Simulation summary

Ta-Mo compound TaMo [#99], (110) face, 4.5 Å film / DFT-HSE06 / work function φ: 4.6 eV
La-Pt-Zn compound LaPt2Zn4 [#136], (001) face, 10.5 Å film / r2SCAN+SOC / work function φ: 4.0 eV
Nb-Co-Ni compound NbCo2Ni [#166], (0001) face, 18.5 Å film / DFT-PBEsol / work function φ: 5.0 eV
AuBi2Sb (gold bismuth antimonide) [#166], (11-20) face, 10.7 Å film / DFT-PBEsol / work function φ: 4.3 eV
Ag3Cu [R-3m], (11-20) surface, 12.7 Å film / vdW-DF3-opt2 / work function φ: 4.4 eV
Nb2WTiO8 [Cmmm], (010) surface, 10.3 Å film / DFT-r2SCAN / work function φ: 4.0 eV
NbMoPd4 [Pmmm], (110) surface, 9.0 Å film / MS0 / work function φ: 4.8 eV
TiNb2Ga2, (100) film, about 14 Å thick (on the ordered crystal's own axes), with In for the outermost Ga / SCAN+rVV10 (remark: doubtful) / work function φ: 4.2 eV
LuPtP (lutetium platinum phosphide) [#187], (11-20) face, 10.1 Å film / BLYP / work function φ: 3.7 eV
Au-Ag-In compound Au6Ag2In [#12], (100) face, 8.7 Å film / DFT-PBEsol / work function φ: 4.8 eV
Fe-Co-Al compound Fe4CoAl [#123], (101) face, 10.7 Å film / DFT-PBEsol / work function φ: 4.3 eV
Sc-Ru-Co compound Sc4RuCo [#97], (100) face, 6.3 Å film / DFT-PBEsol / work function φ: 2.8 eV
Mn-Ni-Zn compound MnNi3Zn2 [#164], (10-10) face, 10.4 Å film / HSE12 (remark: doubtful) / work function φ: 3.9 eV
Sc-Pt-Pd compound Sc2PtPd [#225], (110) face, 6.9 Å film / DFT-r2SCAN / work function φ: 3.7 eV
ZrTa2C3 (zirconium tantalum carbide) [#15], (010) face, 4.8 Å film / DFT-HSE06 / work function φ: 3.4 eV
C1 Hf1 N2 Nb3 [#44], (100) face, 11.0 Å film / DFT-PBEsol / work function φ: 3.3 eV